Simulation summary

With r²SCAN+rVV10, we obtain for a free-standing (101) film of 3 cation layers cut from tetragonal (P42/nmc) Hf0.5Zr0.5O2 (indexed on a 3.6 × 3.6 × 5.2 Å cell, Hf and Zr in alternate planes, with 4 × (O replaced by 2 F) on each face per 45 Å² cell) (remark: not checked against measurements; it may have no barrier to the lower form; only metastable) a surface stress along the 7.16 Å cell edge (tensile positive) of -3.25 N/m, a surface stress in the in-plane direction orthogonal to the 7.16 Å edge of the surface cell (positive values tensile) of -3.43 N/m and an absolute in-plane shear surface stress parallel to the 7.16 Å cell edge of 0.02 N/m.